{"compound": "interstitial Cl in amorphous Ga-Zn oxide (Ga:Zn = 2:1)", "system": "at a site where it rests at charge -1 as a chloride ion, with Cl bonded to Zn at 2.31 Å, Zn at 2.40 Å, Fermi level at the conduction band minimum, against ½Cl2", "method": "HISS", "remark": "a learned potential made the glass; not checked against measurements; one site in one model", "formation energy at charge -1 [eV]": -1.99}